Computed values

PBEsol run on AlCuCa(1 0 0) slab (Pnma), 14.0 Å film finished: density of states within about 0.2 eV of the Fermi level = 0.478 states/eV per atom
HSE06 run on Hf₆Sb₂As, (101̄0)-oriented slab, about 13 Å thick (on the ordered crystal's own axes), with Zr for the outermost Hf finished: density of states within about 0.2 eV of the Fermi level = 0.475 states/eV per atom